[harmonic transition-state theory on optB88-vdW//rev-vdW-DF2] reaction Mo(PhEt)2* → Mo(cyclo[C(CHCH3)CHCHCHCHCH])(PhEt)* + H* on Mo(110) precovered with 4.6 NH per nm², 1.75 nm² cell, PhEt: ethylbenzene (remark: the same calculation in rev-vdW-DF2 missed its lab check on clean surfaces' barriers; may be too fast, as any rise to the separated fragments isn't counted): log10 of the forward rate constant in s⁻¹ (200 °C) = 11.5, log10 of the forward rate constant in s⁻¹ (300 °C) = 11.8, log10 of the forward rate constant in s⁻¹ (400 °C) = 12.0
[r²SCAN+rVV10] Cl atom adsorbed on the clean Rh(111) surface, 1.01/nm² coverage (remark: this method missed its lab check): adsorption energy (negative if bound) = -3.78 eV, adsorption energy (against half a free Cl2 molecule) = -2.47 eV
[ωB97M-V/SMD//B3LYP-D4 with no outer waters] conversion of [Co(H2O)6]²⁺ to the neutral complex [Co(SO3)(H2O)5] in aqueous solution by uptake of SO3²⁻ and loss of H2O, ligand, in any protonation state: sulfite (remark: this method missed its lab check; the method's mean absolute error on like measurements is 8.1 log units): log10 of the binding constant at 25 °C = 15.1, standard Gibbs energy of reaction at 25 °C = -86.1 kJ/mol
[r²SCAN on HSE06 geometries] 4H-SiC (space group P63mc), complex formed by the nitrogen interstitial and a fluorine substitutional on carbon, 4H polytype, charge +1, spin 1/2, on the hexagonal site of C, about Cs symmetry, nucleus: Si with 1 N at 1.78 Å and 3 C at 1.86 to 1.87 Å, 1.78 Å from the atom with the most spin (remark: a lower, rearranged state exists; the isotropic part lacks core polarization): isotropic ²⁹Si hyperfine coupling a = 20.0 MHz, axial ²⁹Si hyperfine coupling b (A∥ = a + 2b) = 0.51 MHz
[r²SCAN-D4//ωB97X-D3(BJ)] gas-phase ion-pair formation e⁻ + SnMe(vinyl) → SnMe⁺ + C2H3⁻ + e⁻ (remark: not checked against measurements): thermochemical threshold energy at 0 K = 8.98 eV
[r2SCAN] low-density a-InGaZnO4 model with ρ = 5.24 g·cm⁻³, In atom (with a share of the trapped electrons; neighbours O at 2.13, 2.14, 2.21 and 2.24 Å; nearest metal In at 2.81 Å; 1.72 Å from the defect) at an O vacancy (charge 0; the missing O was bonded to 2 In and 1 Ga; nearest metals In at 1.7 Å, In at 1.8 Å, Ga at 2.2 Å, Ga at 2.9 Å and In at 3.4 Å) (remark: a learned potential made the glass): gain of s electrons in the atom's sphere (relative to the same atom without the defect) = 0.08
[r²SCAN-D4//ωB97X-D3(BJ)] gaseous MoCl4, name: molybdenum tetrachloride (remark: not checked against measurements): vertical ionization energy = 8.70 eV, adiabatic ionization energy = 8.61 eV, vertical electron affinity = 1.71 eV, adiabatic electron affinity = 2.51 eV, anion vertical detachment energy = 3.07 eV
[r²SCAN+rVV10] wurtzite AlN with B on 4.17% of the cation sites, (0001) film at +3% biaxial strain, one quasi-random Al46B2N48 cell: volume per cation site = 21.17 Å³, c/a ratio = 1.527, mean internal parameter u = 0.3896, mean in-plane stress (positive if tensile) = 13.0 GPa